Computed values

CdZn2Se3 in P3m1, No. 156 by r2SCAN meta-GGA => average volume per atom 25 Å^3/atom
MnIn in P6/mmm, +1% uniaxial strain along [11-20] by PBEsol+DMFT => largest screened d-shell local moment in the paramagnetic phase 3.458 μ_B, maximum instantaneous local moment of a d shell 3.617 μ_B